Calculated properties

compound & symmetry & system & functional & remark & result \\
\hline
IGZO & P2/m, no. 10 & Ga self-interstitial, ordered cation arrangement, net magnetization 1 μB (q = +2), 0 μB (q = +1), local-minimum rather than ground-state structure for q = +2 & HSE06 hybrid DFT & one charge is never the lowest (negative U); the same atoms are lower as another defect; such barriers missed their lab check, and real ones can be far lower & electron capture barrier E$_b$ (classical, CCD, initial charge state q = +2) 0.01 eV; Marcus barrier for electron capture in charge state +2 0.02 eV; hole capture barrier E$_b$ (classical, CCD, initial charge state q = +1) 0.73 eV; Marcus hole-capture barrier, q = +1 1.03 eV \\
quartz (silica) & P3$_2$21, no. 154 & K interstitial, total magnetic moment 1 μB for q = 0 and 0 μB for q = -1, metastable configuration at q = -1 & DD-r2SCAN & one charge is never the lowest (negative U); such barriers missed their lab check, and real ones can be far lower & electron capture barrier E$_b$ (classical, CCD, initial charge state q = 0) 0.01 eV; Marcus barrier for electron capture in charge state 0 0.02 eV \\
m-hafnium oxide & - & Mo interstitial, total spin moment of 2 μB in the +4 charge state and 1 μB in the +3 charge state & HSE06 hybrid DFT & the spin is unsure; an unsure charge correction; the host also self-traps holes; such barriers missed their lab check, and real ones can be far lower & hole capture barrier E$_b$ (classical, CCD, initial charge state q = +3) 0.36 eV; Marcus hole-capture barrier, q = +3 0.34 eV \\
diamond cubic silicon & - & H–S defect pair (H$_{\mathrm{i}}$–S$_{\mathrm{Si}}$), total spin moment of 0 μB in the +1 charge state and 1 μB in the 0 charge state & HISS & depends on the cell's size; from an extrapolated curve; such barriers missed their lab check, and real ones can be far lower & electron capture barrier E$_b$ (classical, CCD, initial charge state q = +1) 0.00 eV \\
β-silicon nitride & P6$_3$/m, no. 176 & O replacing N, 3-coordinate N site, mean N–Si bond length 1.73 Å, spin-only moments 1 μB (charge 0) and 0 μB (charge -1) & HISS & one charge is never the lowest (negative U); such barriers missed their lab check, and real ones can be far lower & electron capture barrier E$_b$ (classical, CCD, initial charge state q = 0) 0.14 eV; Marcus barrier for electron capture in charge state 0 0.13 eV; hole capture barrier E$_b$ (classical, CCD, initial charge state q = -1) 2.42 eV; Marcus hole-capture barrier, q = -1 1.77 eV \\
wurtzite gallium nitride & - & Nb replacing Ga, total spin moment of 1 μB in the +1 charge state and 2 μB in the 0 charge state & DD-r2SCAN & from an extrapolated curve; such barriers missed their lab check, and real ones can be far lower & hole capture barrier E$_b$ (classical, CCD, initial charge state q = 0) 2.28 eV \\
wurtzite aluminum nitride & - & Hg replacing Al, total spin moment of 1 μB in the 0 charge state and 0 μB in the -1 charge state & HSE06 hybrid DFT & from an extrapolated curve; such barriers missed their lab check, and real ones can be far lower & hole capture barrier E$_b$ (classical, CCD, initial charge state q = -1) 0.23 eV \\
4H-silicon carbide & - & F replacing C, C(h) site, total magnetization 1 μ_B (q = 0) and 0 μ_B (q = -1), metastable structure at q = 0 & r2SCAN meta-GGA & from an extrapolated curve; such barriers missed their lab check, and real ones can be far lower & hole capture barrier E$_b$ (classical, CCD, initial charge state q = -1) 2.26 eV \\